LaAuSb2 [P4/nmm], r2SCAN structure by LAK (remark: without dispersion, so weakly bound layers or chains may lie too far apart) => mean Fermi velocity vF 10.7 ×10⁵ m/s
La3Pt4 [R-3], DFT-r2SCAN optimised crystal structure by LAK => mean Fermi velocity vF 3.70 ×10⁵ m/s